First-principles data

r²SCAN+rVV10 run on MgTeO3·6H2O (space group R3) finished: formation energy = -1.27 eV per atom
r²SCAN+U+rVV10 run on NaMn2InBr6 (space group C2/c) finished: mean Bader charge (Na) = 0.88 e, mean Bader charge (Mn) = 1.32 e, mean Bader charge (In) = 0.74 e, mean Bader charge (Br) = -0.71 e